Simulation summary

Q: What does DFT (r2SCAN) give for the point defect Ca_{Ga}^0 (8-fold site) in CaIrGa3 (space group I4mm, #107) (25-atom simulation cell, with respect to the elemental phases) (remark: doubtful: it includes the strain energy of another functional's geometry)?
A: The E_form is 0.9 eV.

Q: What does PET-OMat-S (machine-learned potential) give for Mg5S4Se (space group I4/mmm, #139)?
A: The bulk modulus B is 72 GPa.

Q: What does hybrid DFT (HSE06) give for the (10-11) surface of ilmenite-type MgGeO3 (space group R-3) (4.1 Å film)?
A: The surface energy per unit area is 1.2 J/m^2.

Task: estimate the BEEF-vdW result for YAgS2 (space group P-421m).
Answer: average electron effective mass 0.42 m_0

Task: estimate the hybrid DFT (HSE06) result for a GaSb(100) slab (space group I-4m2, #119) (10.9 Å slab) (remark: doubtful: it includes the strain energy of another functional's geometry).
Answer: surface energy per unit area 0.3 J/m^2

Q: What does vdW-DF-cx give for a (10-10) slab of AuGa (t ≈ 10 Å, outermost Ga atoms replaced with Si)?
A: The WF is 4.7 eV.

Q: What does TM give for Mg3Zr2 (space group R-3m, #166)?
A: The density of electronic states g(E) within roughly 0.4 eV on either side of the Fermi level is 0.771 states/eV per atom.

Q: What does r2SCAN+SOC give for fluorite-type CoSi2?
A: The density of electronic states g(E) within roughly 0.4 eV on either side of the Fermi level is 0.352 states/eV per atom.

Task: estimate the DFT (r2SCAN) result for Sr2FeAuO6 (space group R-3, #148) (remark: not the ground state).
Answer: atomic volume 12 Å³/atom

Q: What does TASK give for the point defect C_{i}^0 in HfWRuC (space group P-6m2, #187) (simulation box of 32 atoms)?
A: The density of electronic states g(E) within roughly 0.4 eV on either side of the Fermi level is 0.458 states/eV per atom.

Task: estimate the DFT-PBEsol result for Zr substituting for W (next to 8 W) in V3W5 (space group Im-3m) (1 in 20).
Answer: energy of substitution 1.4 eV

Q: What does SCAN+rVV10 give for Cr substituting for Mo in wolframite-type MgMoO4 (space group P2/c) (1 in 4) (remark: doubtful: it includes the strain energy of another functional's geometry)?
A: The energy of substitution is 3.0 eV.

Q: What does DFT-PBEsol give for a (110) slab of TiMoC (t ≈ 8 Å, outermost Ti atoms replaced with Zr)?
A: The calculated energy band gap is 0.0 eV.

Task: estimate the DFT-PBEsol result for a LiPdH(110) slab (space group P4/mmm, #123) (15.6 Å slab).
Answer: WF 3.6 eV

Q: What does DFT-PBEsol give for LuPo (space group Fm-3m)?
A: The density of electronic states g(E) within roughly 0.2 eV on either side of the Fermi level is 0.676 states/eV per atom and the average band velocity magnitude at EF is 6.878 10⁵ m/s.

Task: estimate the DFT-PBEsol result for the point defect C_{O} (next to 2 Ga and 1 Ta) in wolframite-type GaTaO4 (space group P2/c, #13) (substituted fraction x = 1/16).
Answer: energy of substitution 7.6 eV